compound & symmetry & system & theory & remark & highest Γ-point phonon frequency [1/cm] \\
\hline
Zr3Ti3Ge2As & P-62m & - & MACE-MPA-0 (machine-learned potential) & without LO-TO splitting & 269 \\
As4BGa2In & #160 & -2.4% (0001) biaxial strain & DFT-r2SCAN & without LO-TO splitting & 628 \\
B20 AlPd & - & +1% (001) biaxial strain & DFT-PBEsol & without LO-TO splitting & 340 \\
C54 Al2Ru & - & - & DFT (LDA) & without LO-TO splitting & 476 \\